Calculated properties

Compound; Space group; Case; Method; Result
LaRu2Sb2; P4/nmm; -; r2SCAN meta-GGA; DOS within ~0.4 eV of E_F 0.599 states/eV per atom
SnLiSr; P-6m2, no. 187; -; r2SCAN meta-GGA; DOS within ~0.4 eV of E_F 0.256 states/eV per atom
CrRh8; I4/mmm; neutral Cr-on-Rh antisite (next to 2 Cr and 10 Rh), 27-atom cell; DFT-LDA; "DOS within ~0.4 eV of E_F 1.139 states/eV per atom; net spin magnetic moment per cell 0.003 μ_B; largest atomic spin magnetic moment 0.003 μ_B"
Nb5Ru; P4/mmm; -; HSE06 hybrid DFT; DOS within ~0.4 eV of E_F 0.668 states/eV per atom
PtVNb14; P4/mmm, no. 123; -; HSE06 hybrid DFT; DOS within ~0.4 eV of E_F 0.912 states/eV per atom
Y5LaSb6; C2/m, no. 12; -; MS-PBEl; DOS within ~0.4 eV of E_F 0.150 states/eV per atom
AgYMg2; Cmcm, no. 63; V_Mg^{0} center, 32-atom supercell; DFT (PBEsol); DOS within ~0.4 eV of E_F 0.661 states/eV per atom
VBr2I; Cmcm, no. 63; -; r2SCAN+D3(BJ); "DOS within ~0.4 eV of E_F 0.403 states/eV per atom; spin polarisation near the Fermi level 98.81 %; largest atomic spin magnetic moment 1.953 μ_B"
Cu2NiCo; P-6m2, no. 187; Zn_Cu center (next to 6 Cu and 6 Ni), doped with 25% zinc; HSE06 hybrid DFT; "DOS within ~0.4 eV of E_F 0.349 states/eV per atom; spin polarisation near the Fermi level -33.09 %; net spin magnetic moment per cell 5.02 μ_B; largest atomic spin magnetic moment 2.120 μ_B"
SnGaNi; F-43m, no. 216; In_Ga center, site fraction 1/8; optB86b-vdW; DOS within ~0.4 eV of E_F 0.371 states/eV per atom
Cu3PS4; P-43m; neutral Cu vacancy, 32-atom cell; HSE06 hybrid DFT; DOS within ~0.4 eV of E_F 0.325 states/eV per atom
Rh2MoMg; P4/mmm, no. 123; -; HSE06 hybrid DFT; DOS within ~0.4 eV of E_F 0.519 states/eV per atom